Q: What does rev-vdW-DF2 give for the band of the Si-H stretch of SiH bonded to three Si (one mode per cell) at the reacting site after the step SnH4(g) → SnH3* + H* (at neighbouring atoms of two dimers in one row (bare Si and bare Ge)) on clean Si(001)-2×1 (2.4 nm² cell) (remark: the product may have lower forms)?
A: The ⟨d⟩ of the stretching bonds is 1.504 Å.